{"formula": "TiN", "sg": "Fm-3m", "case": "Al migration by the interstitial mechanism", "xc": "r2SCAN", "Bader charge of Al (at the transition state) [e]": 2.39, "magnetic moment of Al (at the transition state) [μB]": 0.0, "relaxation volume (at the transition state) [Å³]": 20.5, "shortest Al-N distance (at the transition state) [Å]": 1.75, "shortest Al-Ti distance (at the transition state) [Å]": 2.11}
{"formula": "ordered Hf0.5Zr0.5O2", "sg": "Cmmm", "case": "F interstitial defect (F_i)", "xc": "DD-RSH-CAM", "remark": "a lower state may be missing; this method missed its lab check", "lowest stable charge [e]": -1}
{"formula": "Ru(0001) with 1 ML of H in fcc sites", "case": "Ti atom (in C8H25N4Ti, which has no bond to the surface; bonded to 4 N) of reacted Ti(NMe2)4 (turned into C8H25N4Ti (with H from the slab, with no bond to the surface)), coverage 0.99 per nm²", "xc": "RPBE ΔSCF on r²SCAN+rVV10 geometries", "remark": "its lab check passed, but had no case like this; its calibration, in a metal, may not carry over; other products may be lower; a charge-transfer final state, so the main line may lie higher; less sure for a transition metal in a compound", "core-level Ti 2p3/2 binding energy (from the Fermi level, calibrated to one measured line) [eV]": 455.51}
{"formula": "low-density a-InGaZnO4 (ρ = 5.24 g/cm³)", "case": "Ga atom (bonded to 5 O; 2.70 Å from the defect) at interstitial H (charge -1; as H on metal; nearest metals Zn at 1.6 Å, Zn at 1.7 Å, Ga at 2.7 Å, Zn at 3.1 Å and In at 3.1 Å)", "xc": "LAK on r²SCAN geometries", "remark": "such values missed their lab check; a learned potential made the glass; usually not the lowest form at this charge", "quadrupole coupling C_Q of ⁷¹Ga [MHz]": 7.0}